[HSE06] Y3NiLi2Al3 (space group P-62m): density of states within about 0.2 eV of the Fermi energy = 0.456 states/eV per atom, spin polarization near the Fermi level = -37.97 %, maximum site-projected spin moment = 0.169 Bohr magnetons
[GGA-PBEsol] Co2Fe (space group No. 15), uniaxial [010] strain of +1.2%: density of states within about 0.2 eV of the Fermi energy = 1.110 states/eV per atom, spin polarization near the Fermi level = -47.23 %, maximum site-projected spin moment = 2.528 Bohr magnetons, strain-induced change in total energy = 0.737 meV atom⁻¹, tension-positive uniaxial stress = 1.946 GPa
[BEEF-vdW] GaSiTa4 (space group No. 97): density of states within about 0.2 eV of the Fermi energy = 0.558 states/eV per atom
[rVV10] S3SeTaW (space group No. 156): density of states within about 0.2 eV of the Fermi energy = 0.447 states/eV per atom
[SCAN+rVV10] Pd5Ru (space group No. 189): density of states within about 0.2 eV of the Fermi energy = 1.776 states/eV per atom
[WC] Sb2Sc3Se (space group No. 71), uniaxial [100] strain of -3.6%: density of states within about 0.2 eV of the Fermi energy = 0.386 states/eV per atom
[r²SCAN] A15 niobium-germanium (space group No. 223), uniaxial [001] strain of +3%: density of states within about 0.2 eV of the Fermi energy = 1.050 states/eV per atom, tension-positive uniaxial stress = 5.032 GPa
[HISS] MoTi (space group No. 139), using the TiNb cell parameters: density of states within about 0.2 eV of the Fermi energy = 1.014 states/eV per atom